First-principles data

According to HSE06 + one-dimensional multiphonon theory, the As-H pair (As_Si–H_i) in 4H-silicon carbide [P6_3mc] (on the quasi-cubic site of Si, net spin 1 μB at charge +1 and 0 μB at charge 0, in a metastable form at charge 0) (remark: one charge is never the lowest (negative U); such values missed their lab check badly, and real capture can be far faster) has a direct multiphonon capture cross-section at 300 K (hole capture at charge 0) of 2.1e-16 cm², a direct multiphonon capture cross-section at 150 K (hole capture at charge 0) of 1.8e-16 cm², a direct multiphonon capture cross-section at 450 K (hole capture at charge 0) of 3.3e-16 cm², a direct multiphonon capture coefficient at 300 K (hole capture at charge 0) of 2e-09 cm³/s and an activation energy of the capture cross-section near 300 K (hole capture at charge 0) of 0.02 eV.

At the HISS + one-dimensional multiphonon theory with HSE06 coupling level, Mg replacing Sn in cassiterite (tin dioxide) (net spin 3 μB at charge +1 and 2 μB at charge 0) (remark: the same atoms are lower as another defect; the spin is unsure; such values missed their lab check badly, and real capture can be far faster) shows a direct multiphonon capture cross-section at 300 K (hole capture at charge 0) of 8.8e-15 cm².

At the r²SCAN + one-dimensional multiphonon theory with HSE06 coupling level, Ni replacing Y in cubic yttria [Ia-3] (on the Y site with 6 O neighbours at a mean 2.28 Å, net spin 1 μB at charge 0 and 2 μB at charge -1) (remark: the carrier changes its orbital on the way; the host also self-traps holes; from an extrapolated curve; near or past the s-wave limit, so it only shows fast capture; such values missed their lab check badly, and real capture can be far faster) shows a direct multiphonon capture cross-section at 300 K (hole capture at charge -1) of 1.9e-14 cm².

According to HSE06 + one-dimensional multiphonon theory, C at an interstitial site in c-silicon (net spin 1 μB at charge +1 and 0 μB at charge 0) (remark: other routes probably dominate; such values missed their lab check badly, and real capture can be far faster) has a direct multiphonon capture cross-section at 300 K (electron capture at charge +1) of 2.1e-23 cm², a direct multiphonon capture cross-section at 450 K (electron capture at charge +1) of 5.8e-22 cm², a direct multiphonon capture coefficient at 300 K (electron capture at charge +1) of 4.3e-16 cm³/s, an activation energy of the capture cross-section near 300 K (electron capture at charge +1) of 0.19 eV, a direct multiphonon capture cross-section at 300 K (hole capture at charge 0) of 6.6e-16 cm² and a direct multiphonon capture cross-section at 150 K (hole capture at charge 0) of 4.2e-16 cm².

At the HISS + one-dimensional multiphonon theory with HSE06 coupling level, Mg on Ga's site next to a vacancy of Ga in wurtzite GaN [P63mc] (net spin 2 μB at charge +2 and 1 μB at charge +1) (remark: the same atoms are lower as another defect; such values missed their lab check badly, and real capture can be far faster) shows a direct multiphonon capture cross-section at 300 K (hole capture at charge +1) of 4.1e-18 cm².

According to HSE06 + one-dimensional multiphonon theory, the H-O pair (H_i–O_i) in monoclinic gallium(III) oxide (net spin 1 μB at charge +2 and 0 μB at charge +1) (remark: the pair isn't bound at some charges; the host also self-traps holes; from an extrapolated curve; other routes probably dominate; the repulsion is overstated; such values missed their lab check badly, and real capture can be far faster) has a direct multiphonon capture cross-section at 300 K (hole capture at charge +1) of 6.1e-23 cm², a direct multiphonon capture cross-section at 150 K (hole capture at charge +1) of 1.1e-24 cm², a direct multiphonon capture cross-section at 450 K (hole capture at charge +1) of 4.5e-22 cm², a direct multiphonon capture coefficient at 300 K (hole capture at charge +1) of 3.7e-16 cm³/s and an activation energy of the capture cross-section near 300 K (hole capture at charge +1) of 0.14 eV.

At the r²SCAN + one-dimensional multiphonon theory with HSE06 coupling level, Os replacing Ga in cubic gallium phosphide (net spin 2 μB at charge -1 and 3 μB at charge -2) (remark: the spin is unsure; such values missed their lab check badly, and real capture can be far faster) shows a direct multiphonon capture cross-section at 300 K (electron capture at charge -1) of 9.7e-17 cm².

According to DD-r²SCAN + one-dimensional multiphonon theory with HSE06 coupling, Mo replacing Al in 2H-aluminum nitride (net spin 1 μB at charge +2 and 2 μB at charge +1) (remark: from an extrapolated curve; other routes probably dominate; such values missed their lab check badly, and real capture can be far faster) has a direct multiphonon capture cross-section at 300 K (hole capture at charge +1) of 4.5e-24 cm².

According to HISS + one-dimensional multiphonon theory with HSE06 coupling, W on In's site next to a vacancy of Ga in InGaZnO4 [P2/m] (with its cations ordered, on the In site with 6 O neighbours at a mean 2.19 Å, net spin 2 μB at charge +2 and 1 μB at charge +1) (remark: from an extrapolated curve; such values missed their lab check badly, and real capture can be far faster) has a direct multiphonon capture cross-section at 300 K (hole capture at charge +1) of 1.3e-17 cm².

At the HISS + one-dimensional multiphonon theory with HSE06 coupling level, Se replacing O in m-zirconium dioxide (on the O site with 4 Zr neighbours at a mean 2.21 Å, net spin 0 μB at charge +4 and 1 μB at charge +3, in a metastable form at charge +3) (remark: it has rearranged away from the named sites; one charge is never the lowest (negative U); the carrier changes its orbital on the way; from an extrapolated curve; near or past the s-wave limit, so it only shows fast capture; such values missed their lab check badly, and real capture can be far faster) shows a direct multiphonon capture cross-section at 300 K (electron capture at charge +4) of 4.3e-14 cm².

According to HISS + one-dimensional multiphonon theory with HSE06 coupling, F at an interstitial site in cubic indium(III) oxide (net spin 2 μB at charge +1 and 1 μB at charge 0) (remark: the same atoms are lower as another defect; other routes probably dominate; such values missed their lab check badly, and real capture can be far faster) has a direct multiphonon capture cross-section at 300 K (electron capture at charge +1) of 1.8e-20 cm².

At the DD-r²SCAN + one-dimensional multiphonon theory with HSE06 coupling level, Zr replacing Ga in zinc-blende gallium arsenide (net spin 0 μB at charge +1 and 1 μB at charge 0) (remark: other routes probably dominate; depends on where the coupling is taken; such values missed their lab check badly, and real capture can be far faster) shows a direct multiphonon capture cross-section at 300 K (electron capture at charge +1) of 2.6e-22 cm².

According to DD-r²SCAN + one-dimensional multiphonon theory with HSE06 coupling, an Al-on-As antisite in zinc-blende aluminum arsenide [F-43m] (net spin 2 μB at charge +2 and 3 μB at charge +1) (remark: one charge is never the lowest (negative U); such values missed their lab check badly, and real capture can be far faster) has a direct multiphonon capture cross-section at 300 K (hole capture at charge +1) of 9.2e-17 cm².

At the r²SCAN + one-dimensional multiphonon theory with HSE06 coupling level, the W-H pair (W_Hf–H_i) in HZO [Pc] (net spin 2 μB at charge -1 and 1 μB at charge -2, in a metastable form at charge -2) (remark: such values missed their lab check badly, and real capture can be far faster) shows a direct multiphonon capture cross-section at 300 K (electron capture at charge -1) of 2.2e-17 cm².

According to DD-r²SCAN + one-dimensional multiphonon theory with HSE06 coupling, a vacancy of F in CaF2 [Fm-3m] (net spin 1 μB at charge 0 and 0 μB at charge -1) (remark: near or past the s-wave limit, so it only shows fast capture; such values missed their lab check badly, and real capture can be far faster) has a direct multiphonon capture cross-section at 300 K (electron capture at charge 0) of 5.3e-14 cm².

According to HISS + one-dimensional multiphonon theory with HSE06 coupling, F on O's site next to interstitial H in α-quartz SiO2 [P3221] (net spin 1 μB at charge -1 and 0 μB at charge -2) (remark: it has rearranged away from the named sites; one charge is never the lowest (negative U); the pair isn't bound at some charges; one vibration describes it poorly; the repulsion is overstated; such values missed their lab check badly, and real capture can be far faster) has a direct multiphonon capture cross-section at 300 K (electron capture at charge -1) of 9e-19 cm².

At the HISS + one-dimensional multiphonon theory with HSE06 coupling level, the Ti-vacancy pair (Ti_Hf–V_O) in monoclinic hafnia [P2_1/c] (on the O site with 3 Hf neighbours at a mean 2.08 Å, net spin 2 μB at charge 0 and 1 μB at charge -1, in a metastable form at charge -1) (remark: such values missed their lab check badly, and real capture can be far faster) shows a direct multiphonon capture cross-section at 300 K (electron capture at charge 0) of 6.4e-17 cm².

At the HSE06 + one-dimensional multiphonon theory level, P replacing Se in sphalerite zinc selenide (net spin 0 μB at charge +1 and 1 μB at charge 0) (remark: one vibration describes it poorly; other routes probably dominate; such values missed their lab check badly, and real capture can be far faster) shows a direct multiphonon capture cross-section at 300 K (electron capture at charge +1) of 6.3e-18 cm², a direct multiphonon capture cross-section at 150 K (electron capture at charge +1) of 5.2e-18 cm², a direct multiphonon capture cross-section at 450 K (electron capture at charge +1) of 5.6e-18 cm², a direct multiphonon capture coefficient at 300 K (electron capture at charge +1) of 2e-10 cm³/s and an activation energy of the capture cross-section near 300 K (electron capture at charge +1) of 0.00 eV.

According to DD-r²SCAN + one-dimensional multiphonon theory with HSE06 coupling, Mo replacing Ge in rutile germania (net spin 2 μB at charge 0 and 3 μB at charge -1) (remark: other routes probably dominate; such values missed their lab check badly, and real capture can be far faster) has a direct multiphonon capture cross-section at 300 K (electron capture at charge 0) of 1.1e-22 cm².

According to HSE06 + one-dimensional multiphonon theory, C on Si's site in β-Si3N4 [P63/m] (net spin 1 μB at charge +1 and 0 μB at charge 0) (remark: one vibration describes it poorly; from an extrapolated curve; such values missed their lab check badly, and real capture can be far faster) has a direct multiphonon capture cross-section at 300 K (hole capture at charge 0) of 1.8e-19 cm², a direct multiphonon capture cross-section at 150 K (hole capture at charge 0) of 4.6e-23 cm², a direct multiphonon capture cross-section at 450 K (hole capture at charge 0) of 4.1e-18 cm², a direct multiphonon capture coefficient at 300 K (hole capture at charge 0) of 2e-12 cm³/s and an activation energy of the capture cross-section near 300 K (hole capture at charge 0) of 0.24 eV.

According to HSE06 + one-dimensional multiphonon theory, Rh on Ti's site in tetragonal SrTiO3 [I4/mcm] (net spin 1 μB at charge 0 and 0 μB at charge -1) (remark: the carrier changes its orbital on the way; depends on the cell's size; may include a distortion of the host itself; from an extrapolated curve; other routes probably dominate; such values missed their lab check badly, and real capture can be far faster) has a direct multiphonon capture cross-section at 300 K (hole capture at charge -1) of 2.6e-16 cm², a direct multiphonon capture cross-section at 150 K (hole capture at charge -1) of 3.4e-16 cm², a direct multiphonon capture cross-section at 450 K (hole capture at charge -1) of 2.4e-16 cm², a direct multiphonon capture coefficient at 300 K (hole capture at charge -1) of 1.7e-09 cm³/s and an activation energy of the capture cross-section near 300 K (hole capture at charge -1) of -0.01 eV.

According to DD-r²SCAN + one-dimensional multiphonon theory with HSE06 coupling, W replacing Al in α-aluminum oxide [R-3c] (net spin 3 μB at charge 0 and 2 μB at charge -1) (remark: a lower state was found; other routes probably dominate; such values missed their lab check badly, and real capture can be far faster) has a direct multiphonon capture cross-section at 300 K (electron capture at charge 0) of 6.4e-18 cm².

According to r²SCAN + one-dimensional multiphonon theory with HSE06 coupling, the O–vacancy pair (O_C–V_C) in carbon [Fd-3m] (net spin 1 μB at charge +1 and 2 μB at charge 0) (remark: may be a broken-symmetry spin state; from an extrapolated curve; other routes probably dominate; such values missed their lab check badly, and real capture can be far faster) has a direct multiphonon capture cross-section at 300 K (hole capture at charge 0) of 2.4e-24 cm².

According to r²SCAN + one-dimensional multiphonon theory with HSE06 coupling, Ta replacing In in zinc-blende indium phosphide [F-43m] (net spin 0 μB at charge +2 and 1 μB at charge +1) (remark: other routes probably dominate; such values missed their lab check badly, and real capture can be far faster) has a direct multiphonon capture cross-section at 300 K (hole capture at charge +1) of 3.6e-21 cm².

According to HISS + one-dimensional multiphonon theory with HSE06 coupling, N replacing O in anatase titanium dioxide [I4_1/amd] (net spin 1 μB at charge 0 and 0 μB at charge -1) (remark: one charge is never the lowest (negative U); the host also self-traps holes; from an extrapolated curve; other routes probably dominate; such values missed their lab check badly, and real capture can be far faster) has a direct multiphonon capture cross-section at 300 K (hole capture at charge -1) of 1.7e-16 cm².

According to HSE06 + one-dimensional multiphonon theory, Co replacing Al in rhombohedral LAO (net spin 2 μB at charge 0 and 3 μB at charge -1, in a metastable form at charge 0) (remark: a lower electronic state was found; other routes probably dominate; such values missed their lab check badly, and real capture can be far faster) has a direct multiphonon capture cross-section at 300 K (hole capture at charge -1) of 1.1e-16 cm², a direct multiphonon capture cross-section at 150 K (hole capture at charge -1) of 1.2e-16 cm², a direct multiphonon capture cross-section at 450 K (hole capture at charge -1) of 1.5e-16 cm², a direct multiphonon capture coefficient at 300 K (hole capture at charge -1) of 7.9e-10 cm³/s and an activation energy of the capture cross-section near 300 K (hole capture at charge -1) of 0.01 eV.